{"compound": "rubidium–iridium neutral-atom pair in isolation", "system": "lowest electronic state found, the interaction energy over the bare nuclei's repulsion", "method": "scalar-relativistic r2SCAN", "remark": "not checked against measurements; lacks spin-orbit coupling, which matters here", "screening function at an interatomic distance of 1.8 Å": 0.000167, "screening function at an interatomic distance of 2 Å": 3.44e-05, "screening function at an interatomic distance of 2.2 Å": -4.6e-05, "screening function at an interatomic distance of 2.4 Å": -9.13e-05}
{"compound": "xenon–bismuth neutral-atom pair in isolation", "system": "lowest electronic state found, the interaction energy over the bare nuclei's repulsion", "method": "scalar-relativistic r2SCAN", "remark": "not checked against measurements; lacks spin-orbit coupling, which matters here", "screening function at an interatomic distance of 1.2 Å": 0.00332, "screening function at an interatomic distance of 1.3 Å": 0.00247, "screening function at an interatomic distance of 1.4 Å": 0.00186, "screening function at an interatomic distance of 1.5 Å": 0.00141, "screening function at an interatomic distance of 1.6 Å": 0.00108, "screening function at an interatomic distance of 1.8 Å": 0.000621}
{"compound": "silicon–ruthenium neutral-atom pair in isolation", "system": "lowest electronic state found, the interaction energy over the bare nuclei's repulsion", "method": "scalar-relativistic r2SCAN", "remark": "not checked against measurements", "screening function at an interatomic distance of 0.2 Å": 0.251, "screening function at an interatomic distance of 0.25 Å": 0.192, "screening function at an interatomic distance of 0.3 Å": 0.151, "screening function at an interatomic distance of 0.35 Å": 0.122, "screening function at an interatomic distance of 0.4 Å": 0.100, "screening function at an interatomic distance of 0.45 Å": 0.0806}
{"compound": "an isolated pair of neutral He and Ga atoms", "system": "lowest electronic state found, the interaction energy over the bare nuclei's repulsion", "method": "scalar-relativistic r2SCAN", "remark": "not checked against measurements", "screening function at an interatomic distance of 0.3 Å": 0.176, "screening function at an interatomic distance of 0.35 Å": 0.140, "screening function at an interatomic distance of 0.4 Å": 0.114, "screening function at an interatomic distance of 0.45 Å": 0.0946, "screening function at an interatomic distance of 0.5 Å": 0.0797, "screening function at an interatomic distance of 0.6 Å": 0.0574}
{"compound": "antimony–barium neutral-atom pair in isolation", "system": "lowest electronic state found, the interaction energy over the bare nuclei's repulsion", "method": "scalar-relativistic r2SCAN", "remark": "not checked against measurements", "screening function at an interatomic distance of 0.35 Å": 0.0863, "screening function at an interatomic distance of 0.4 Å": 0.0689, "screening function at an interatomic distance of 0.45 Å": 0.0556, "screening function at an interatomic distance of 0.5 Å": 0.0454, "screening function at an interatomic distance of 0.6 Å": 0.0301, "screening function at an interatomic distance of 0.7 Å": 0.0210}
{"compound": "an isolated pair of neutral Sc and Zr atoms", "system": "lowest electronic state found, the interaction energy over the bare nuclei's repulsion", "method": "scalar-relativistic r2SCAN", "remark": "not checked against measurements; r2SCAN's free Zr atom has a configuration that isn't the lowest in CCSD(T)", "screening function at an interatomic distance of 0.9 Å": 0.0144, "screening function at an interatomic distance of 1 Å": 0.0102, "screening function at an interatomic distance of 1.1 Å": 0.00713, "screening function at an interatomic distance of 1.2 Å": 0.00500, "screening function at an interatomic distance of 1.3 Å": 0.00344, "screening function at an interatomic distance of 1.4 Å": 0.00230}
{"compound": "an isolated pair of neutral Ca and I atoms", "system": "lowest electronic state found, the interaction energy over the bare nuclei's repulsion", "method": "scalar-relativistic r2SCAN", "remark": "not checked against measurements", "screening function at an interatomic distance of 2 Å": 0.000334, "screening function at an interatomic distance of 2.2 Å": -0.000133, "screening function at an interatomic distance of 2.4 Å": -0.000415}
{"compound": "technetium–iridium neutral-atom pair in isolation", "system": "lowest electronic state found, the interaction energy over the bare nuclei's repulsion", "method": "scalar-relativistic r2SCAN", "remark": "not checked against measurements", "screening function at an interatomic distance of 0.35 Å": 0.0807, "screening function at an interatomic distance of 0.4 Å": 0.0633, "screening function at an interatomic distance of 0.45 Å": 0.0495, "screening function at an interatomic distance of 0.5 Å": 0.0389, "screening function at an interatomic distance of 0.6 Å": 0.0252, "screening function at an interatomic distance of 0.7 Å": 0.0169}
{"compound": "calcium–germanium neutral-atom pair in isolation", "system": "lowest electronic state found, the interaction energy over the bare nuclei's repulsion", "method": "scalar-relativistic r2SCAN", "remark": "not checked against measurements", "screening function at an interatomic distance of 1.8 Å": 0.000722, "screening function at an interatomic distance of 2 Å": 0.000258, "screening function at an interatomic distance of 2.2 Å": -7.6e-05, "screening function at an interatomic distance of 2.4 Å": -0.000359}
{"compound": "helium–scandium neutral-atom pair in isolation", "system": "lowest electronic state found, the interaction energy over the bare nuclei's repulsion", "method": "scalar-relativistic r2SCAN", "remark": "not checked against measurements", "screening function at an interatomic distance of 0.05 Å": 0.708, "screening function at an interatomic distance of 0.07 Å": 0.632, "screening function at an interatomic distance of 0.1 Å": 0.538, "screening function at an interatomic distance of 0.125 Å": 0.476, "screening function at an interatomic distance of 0.15 Å": 0.426, "screening function at an interatomic distance of 0.2 Å": 0.350}
{"compound": "aluminum–titanium neutral-atom pair in isolation", "system": "lowest electronic state found, the interaction energy over the bare nuclei's repulsion", "method": "scalar-relativistic r2SCAN", "remark": "not checked against measurements", "screening function at an interatomic distance of 0.45 Å": 0.0948, "screening function at an interatomic distance of 0.5 Å": 0.0777, "screening function at an interatomic distance of 0.6 Å": 0.0548, "screening function at an interatomic distance of 0.7 Å": 0.0412}
{"compound": "oxygen–sodium neutral-atom pair in isolation", "system": "lowest electronic state found, the interaction energy over the bare nuclei's repulsion", "method": "scalar-relativistic r2SCAN", "remark": "not checked against measurements", "screening function at an interatomic distance of 0.3 Å": 0.224, "screening function at an interatomic distance of 0.35 Å": 0.181, "screening function at an interatomic distance of 0.4 Å": 0.146, "screening function at an interatomic distance of 0.45 Å": 0.117, "screening function at an interatomic distance of 0.5 Å": 0.0945, "screening function at an interatomic distance of 0.6 Å": 0.0621}
{"compound": "an isolated pair of neutral Nb and Pd atoms", "system": "lowest electronic state found, the interaction energy over the bare nuclei's repulsion", "method": "scalar-relativistic r2SCAN", "remark": "not checked against measurements", "screening function at an interatomic distance of 0.3 Å": 0.123, "screening function at an interatomic distance of 0.35 Å": 0.0981, "screening function at an interatomic distance of 0.4 Å": 0.0782, "screening function at an interatomic distance of 0.45 Å": 0.0620, "screening function at an interatomic distance of 0.5 Å": 0.0501, "screening function at an interatomic distance of 0.6 Å": 0.0343}
{"compound": "an isolated pair of neutral Al and Os atoms", "system": "lowest electronic state found, the interaction energy over the bare nuclei's repulsion", "method": "scalar-relativistic r2SCAN", "remark": "not checked against measurements; lacks spin-orbit coupling, which matters here", "screening function at an interatomic distance of 1.5 Å": 0.00111, "screening function at an interatomic distance of 1.6 Å": 0.000649, "screening function at an interatomic distance of 1.8 Å": 1.4e-05, "screening function at an interatomic distance of 2 Å": -0.000304, "screening function at an interatomic distance of 2.2 Å": -0.000464}
{"compound": "an isolated pair of neutral Kr and Xe atoms", "system": "lowest electronic state found, the interaction energy over the bare nuclei's repulsion", "method": "scalar-relativistic r2SCAN", "remark": "this method missed its lab check on noble gases' repulsion below 80 eV", "screening function at an interatomic distance of 2.2 Å": 0.000544, "screening function at an interatomic distance of 2.4 Å": 0.000333, "screening function at an interatomic distance of 2.6 Å": 0.000198, "screening function at an interatomic distance of 2.8 Å": 0.000114, "screening function at an interatomic distance of 3 Å": 6.34e-05, "screening function at an interatomic distance of 3.25 Å": 2.84e-05}
{"compound": "copper–xenon neutral-atom pair in isolation", "system": "lowest electronic state found, the interaction energy over the bare nuclei's repulsion", "method": "scalar-relativistic r2SCAN", "remark": "not checked against measurements", "screening function at an interatomic distance of 1.3 Å": 0.00245, "screening function at an interatomic distance of 1.4 Å": 0.00172, "screening function at an interatomic distance of 1.5 Å": 0.00120, "screening function at an interatomic distance of 1.6 Å": 0.000825, "screening function at an interatomic distance of 1.8 Å": 0.000371, "screening function at an interatomic distance of 2 Å": 0.000150}
{"compound": "yttrium–iridium neutral-atom pair in isolation", "system": "lowest electronic state found, the interaction energy over the bare nuclei's repulsion", "method": "scalar-relativistic r2SCAN", "remark": "not checked against measurements; lacks spin-orbit coupling, which matters here", "screening function at an interatomic distance of 1.1 Å": 0.00351, "screening function at an interatomic distance of 1.2 Å": 0.00231, "screening function at an interatomic distance of 1.3 Å": 0.00147, "screening function at an interatomic distance of 1.4 Å": 0.000889, "screening function at an interatomic distance of 1.5 Å": 0.000484, "screening function at an interatomic distance of 1.6 Å": 0.000205}
{"compound": "an isolated pair of neutral H and As atoms", "system": "lowest electronic state found, the interaction energy over the bare nuclei's repulsion", "method": "scalar-relativistic r2SCAN", "remark": "not checked against measurements", "screening function at an interatomic distance of 1.2 Å": -0.00355, "screening function at an interatomic distance of 1.3 Å": -0.00641}
{"compound": "potassium–arsenic neutral-atom pair in isolation", "system": "lowest electronic state found, the interaction energy over the bare nuclei's repulsion", "method": "scalar-relativistic r2SCAN", "remark": "not checked against measurements", "screening function at an interatomic distance of 1.8 Å": 0.000949, "screening function at an interatomic distance of 2 Å": 0.000527, "screening function at an interatomic distance of 2.2 Å": 0.000197, "screening function at an interatomic distance of 2.4 Å": -7.06e-05, "screening function at an interatomic distance of 2.6 Å": -0.000227}
{"compound": "an isolated pair of neutral Be and V atoms", "system": "lowest electronic state found, the interaction energy over the bare nuclei's repulsion", "method": "scalar-relativistic r2SCAN", "remark": "not checked against measurements", "screening function at an interatomic distance of 0.3 Å": 0.201, "screening function at an interatomic distance of 0.35 Å": 0.161, "screening function at an interatomic distance of 0.4 Å": 0.131, "screening function at an interatomic distance of 0.45 Å": 0.108, "screening function at an interatomic distance of 0.5 Å": 0.0912}
{"compound": "neon–potassium neutral-atom pair in isolation", "system": "lowest electronic state found, the interaction energy over the bare nuclei's repulsion", "method": "scalar-relativistic r2SCAN", "remark": "not checked against measurements", "screening function at an interatomic distance of 2.6 Å": 0.000105, "screening function at an interatomic distance of 2.8 Å": 6.73e-05, "screening function at an interatomic distance of 3 Å": 4.87e-05}
{"compound": "germanium–antimony neutral-atom pair in isolation", "system": "lowest electronic state found, the interaction energy over the bare nuclei's repulsion", "method": "scalar-relativistic r2SCAN", "remark": "not checked against measurements", "screening function at an interatomic distance of 0.3 Å": 0.126, "screening function at an interatomic distance of 0.35 Å": 0.0988, "screening function at an interatomic distance of 0.4 Å": 0.0798, "screening function at an interatomic distance of 0.45 Å": 0.0634, "screening function at an interatomic distance of 0.5 Å": 0.0504, "screening function at an interatomic distance of 0.6 Å": 0.0336}
{"compound": "nickel–krypton neutral-atom pair in isolation", "system": "lowest electronic state found, the interaction energy over the bare nuclei's repulsion", "method": "scalar-relativistic r2SCAN", "remark": "not checked against measurements", "screening function at an interatomic distance of 0.6 Å": 0.0373, "screening function at an interatomic distance of 0.7 Å": 0.0255, "screening function at an interatomic distance of 0.8 Å": 0.0165, "screening function at an interatomic distance of 0.9 Å": 0.0107, "screening function at an interatomic distance of 1 Å": 0.00718, "screening function at an interatomic distance of 1.1 Å": 0.00489}
{"compound": "gallium–platinum neutral-atom pair in isolation", "system": "lowest electronic state found, the interaction energy over the bare nuclei's repulsion", "method": "scalar-relativistic r2SCAN", "remark": "not checked against measurements", "screening function at an interatomic distance of 0.8 Å": 0.0112, "screening function at an interatomic distance of 0.9 Å": 0.00766}
{"compound": "iodine–rhenium neutral-atom pair in isolation", "system": "lowest electronic state found, the interaction energy over the bare nuclei's repulsion", "method": "scalar-relativistic r2SCAN", "remark": "not checked against measurements; lacks spin-orbit coupling, which matters here", "screening function at an interatomic distance of 2 Å": 5.84e-05, "screening function at an interatomic distance of 2.2 Å": -4.78e-05, "screening function at an interatomic distance of 2.4 Å": -9.48e-05}
{"compound": "boron–calcium neutral-atom pair in isolation", "system": "lowest electronic state found, the interaction energy over the bare nuclei's repulsion", "method": "scalar-relativistic r2SCAN", "remark": "not checked against measurements", "screening function at an interatomic distance of 0.35 Å": 0.171, "screening function at an interatomic distance of 0.4 Å": 0.140, "screening function at an interatomic distance of 0.45 Å": 0.118, "screening function at an interatomic distance of 0.5 Å": 0.101, "screening function at an interatomic distance of 0.6 Å": 0.0754, "screening function at an interatomic distance of 0.7 Å": 0.0545}
{"compound": "beryllium–indium neutral-atom pair in isolation", "system": "lowest electronic state found, the interaction energy over the bare nuclei's repulsion", "method": "scalar-relativistic r2SCAN", "remark": "not checked against measurements", "screening function at an interatomic distance of 0.9 Å": 0.0198, "screening function at an interatomic distance of 1 Å": 0.0143, "screening function at an interatomic distance of 1.1 Å": 0.0105, "screening function at an interatomic distance of 1.2 Å": 0.00783, "screening function at an interatomic distance of 1.3 Å": 0.00581, "screening function at an interatomic distance of 1.4 Å": 0.00426}
{"compound": "chromium–tin neutral-atom pair in isolation", "system": "lowest electronic state found, the interaction energy over the bare nuclei's repulsion", "method": "scalar-relativistic r2SCAN", "remark": "not checked against measurements", "screening function at an interatomic distance of 2.2 Å": -5.34e-05, "screening function at an interatomic distance of 2.4 Å": -0.000149}
{"compound": "silicon–indium neutral-atom pair in isolation", "system": "lowest electronic state found, the interaction energy over the bare nuclei's repulsion", "method": "scalar-relativistic r2SCAN", "remark": "not checked against measurements", "screening function at an interatomic distance of 1.2 Å": 0.00554, "screening function at an interatomic distance of 1.3 Å": 0.00399, "screening function at an interatomic distance of 1.4 Å": 0.00285, "screening function at an interatomic distance of 1.5 Å": 0.00200, "screening function at an interatomic distance of 1.6 Å": 0.00135, "screening function at an interatomic distance of 1.8 Å": 0.000477}
{"compound": "an isolated pair of neutral Hf and Pt atoms", "system": "lowest electronic state found, the interaction energy over the bare nuclei's repulsion", "method": "scalar-relativistic r2SCAN", "remark": "not checked against measurements; lacks spin-orbit coupling, which matters here", "screening function at an interatomic distance of 1.1 Å": 0.00231, "screening function at an interatomic distance of 1.2 Å": 0.00153, "screening function at an interatomic distance of 1.3 Å": 0.000996, "screening function at an interatomic distance of 1.4 Å": 0.000629, "screening function at an interatomic distance of 1.5 Å": 0.000371, "screening function at an interatomic distance of 1.6 Å": 0.000192}
{"compound": "magnesium–yttrium neutral-atom pair in isolation", "system": "lowest electronic state found, the interaction energy over the bare nuclei's repulsion", "method": "scalar-relativistic r2SCAN", "remark": "not checked against measurements", "screening function at an interatomic distance of 1.8 Å": 0.00173, "screening function at an interatomic distance of 2 Å": 0.00103, "screening function at an interatomic distance of 2.2 Å": 0.000561, "screening function at an interatomic distance of 2.4 Å": 0.000244, "screening function at an interatomic distance of 2.6 Å": 4.46e-05, "screening function at an interatomic distance of 2.8 Å": -6.06e-05}
{"compound": "iron–niobium neutral-atom pair in isolation", "system": "lowest electronic state found, the interaction energy over the bare nuclei's repulsion", "method": "scalar-relativistic r2SCAN", "remark": "not checked against measurements", "screening function at an interatomic distance of 0.6 Å": 0.0376, "screening function at an interatomic distance of 0.7 Å": 0.0240, "screening function at an interatomic distance of 0.8 Å": 0.0150, "screening function at an interatomic distance of 0.9 Å": 0.00955, "screening function at an interatomic distance of 1 Å": 0.00610, "screening function at an interatomic distance of 1.1 Å": 0.00384}